Calculated properties

TiN (Fm-3m) (under a constant hydrostatic tension of 2 GPa, in shear on (110) along [1-10], other stresses relaxed, stress and strain counted from the hydrostatic state) was studied in PBEsol (remark: past the first instability in r2SCAN), where its Cauchy shear stress at 14% shear strain equals 28.2 GPa, its Cauchy shear stress at 17.5% shear strain equals 30.4 GPa, its Cauchy shear stress at 21% shear strain equals 30.6 GPa and its Cauchy shear stress at 24.5% shear strain equals 29.8 GPa.